DFT results

Compound  Space group  Case  Functional  Remark  Result
MgPtCu4  F-43m, cubic  -  HSE  -  D(E) averaged from about 0.4 eV below to about 0.4 eV above E_F 0.269 states/eV per atom
NiPtBi2O8  P2/m  Zr substituting for Bi, 1 in 4  r²SCAN  -  D(E) averaged from about 0.4 eV below to about 0.4 eV above E_F 0.292 states/eV per atom; electron spin polarization in an energy window around E_F 13.83 %; total spin moment m_s of the cell 3.162 Bohr magnetons; maximum spin magnetic moment on a single atom 1.332 Bohr magnetons
AgCu2Al2  P4/mbm, tetragonal  point defect Va_Cu⁰, calculated in a cell of 40 atoms  HSE  -  D(E) averaged from about 0.4 eV below to about 0.4 eV above E_F 0.200 states/eV per atom
V2Si2O7  C2/m  Ga substituting for Si, 1 in 6  GGA-PBEsol  -  D(E) averaged from about 0.4 eV below to about 0.4 eV above E_F 0.376 states/eV per atom; electron spin polarization in an energy window around E_F 99.99 %; total spin moment m_s of the cell 11 Bohr magnetons; maximum spin magnetic moment on a single atom 1.511 Bohr magnetons
La2Cu3Ga4Al  P-4m2, tetragonal  -  HSE  -  D(E) averaged from about 0.4 eV below to about 0.4 eV above E_F 0.381 states/eV per atom
BaMg2Zn2Ge2  R-3m, rhombohedral  point defect Sb_Ge, sublattice concentration 1/8  r2SCAN+SOC  -  D(E) averaged from about 0.4 eV below to about 0.4 eV above E_F 0.202 states/eV per atom
Pd5CuSn2  Pbam, orthorhombic  point defect Va_Pd⁰ (site 3 of 3), calculated in a cell of 32 atoms  r2SCAN+SOC  -  D(E) averaged from about 0.4 eV below to about 0.4 eV above E_F 0.364 states/eV per atom
NiCu2Al  I-4m2, tetragonal  point defect Al_Ni⁰, calculated in a cell of 32 atoms  vdW-DF  -  D(E) averaged from about 0.4 eV below to about 0.4 eV above E_F 0.394 states/eV per atom
β-W  -  point defect La_W (12-fold site), 6.25% La doping  r²SCAN  -  D(E) averaged from about 0.4 eV below to about 0.4 eV above E_F 0.639 states/eV per atom
Pd7ZnAs2Te2  C2/m, monoclinic  -  HSE  -  D(E) averaged from about 0.4 eV below to about 0.4 eV above E_F 0.328 states/eV per atom
Ca3YAu4  Im-3m  -  r²SCAN  -  D(E) averaged from about 0.4 eV below to about 0.4 eV above E_F 0.610 states/eV per atom
VFe14Ir  Cmmm, orthorhombic  -  r²SCAN  doubtful  D(E) averaged from about 0.4 eV below to about 0.4 eV above E_F 0.585 states/eV per atom; electron spin polarization in an energy window around E_F -38.94 %; maximum spin magnetic moment on a single atom 2.795 Bohr magnetons
Sn4AsSeS2  P2/m  -  r²SCAN  -  D(E) averaged from about 0.4 eV below to about 0.4 eV above E_F 0.341 states/eV per atom
Co3N  P6322, hexagonal  point defect Si_Co, sublattice concentration 1/18  GGA-PBEsol  -  D(E) averaged from about 0.4 eV below to about 0.4 eV above E_F 1.138 states/eV per atom; electron spin polarization in an energy window around E_F -37.84 %; total spin moment m_s of the cell 11.47 Bohr magnetons; maximum spin magnetic moment on a single atom 0.919 Bohr magnetons
Ta4V2C3  P3m1, trigonal  -  r2SCAN+rVV10  -  D(E) averaged from about 0.4 eV below to about 0.4 eV above E_F 0.361 states/eV per atom
NbPt12Al3  P4/mmm, tetragonal  point defect Va_Pt⁰ (site 1 of 5), calculated in a cell of 32 atoms  GGA-PBEsol  -  D(E) averaged from about 0.4 eV below to about 0.4 eV above E_F 0.429 states/eV per atom